DFT results

formula	case	theory	remark	calculated band gap E_g (counting any defect levels) [eV]
calcium-doped ZrO2 in the polar Pca2_1 phase, Ca on 3.12% of cation sites with compensating V_O on 1.56% of O sites	(111) epitaxial film, -2% biaxial strain, alloy modeled by one Zr31CaO63 SQS	HSE06 on r²SCAN+rVV10 geometries	not checked against measurements	5.08
lanthanum-doped zinc blende AlN, 4.17 at.% on the cation sublattice	unstressed, disorder represented by a single Al46La2N48 quasirandom cell	r²SCAN+rVV10	the same calculation in HSE06 missed its lab check	3.37
vacancy-compensated Zn-doped zinc-blende Al0.67Sc0.33N (12.5% of cation sites substituted, 4.17% of N sites vacant)	unstressed, disorder represented by a single Al26Sc16Zn6N46 quasirandom cell	PBEsol	the same calculation in HSE06 missed its lab check	0.65
wurtzite AlN with 25% La on the cation sublattice	unstressed, disorder represented by a single Al36La12N48 quasirandom cell	HSE06	this method missed its lab check	3.14
tetragonal (P42/nmc) HfO2 with Mg on 6.25% of the cation sites and Ta on 12.5% of the cation sites	stress-free, one quasi-random Hf26Ta4Mg2O64 cell	PBEsol	not checked against measurements; the tetragonal cell is distorted, and is tetragonal only on average	3.51
HfO2, tetragonal, S.G. P42/nmc, 6.25% of cation sites occupied by Ce	+2% biaxial strain relative to the polar phase's (001) plane, lowest-energy orientation for this phase, one Hf30Ce2O64 SQS cell	HSE06 on r²SCAN+rVV10 geometries	not checked against measurements; the tetragonal cell is distorted, and is tetragonal only on average	4.17
antipolar orthorhombic Pbca ZrO2 with a barium cation fraction of 3.12% and a compensating oxygen-vacancy concentration of 1.56% of O sites	0% biaxial strain relative to the polar phase's (001) plane, lowest-energy orientation for this phase, one Zr31BaO63 SQS cell	r²SCAN+rVV10	not checked against measurements	4.23
Zn+Si co-substituted rocksalt Al0.75Sc0.25N (cation-site fractions: 8.33% Zn, 8.33% Si)	unstressed, disorder represented by a single Al28Sc12Si4Zn4N48 quasirandom cell	HSE06 on r²SCAN+rVV10 geometries	this method missed its lab check	2.27